[PET-OMat-S (machine-learned potential)] In₄Al₂P₅As (space group #25), Ti(Al) defect (site 1 of 2), 1-in-4 replacement: energy of substitution = 0.58 eV
[PBEsol] fluorite-type PtSn₂, Zr(Sn) defect, 1-in-16 replacement (remark: doubtful): energy of substitution = -1.20 eV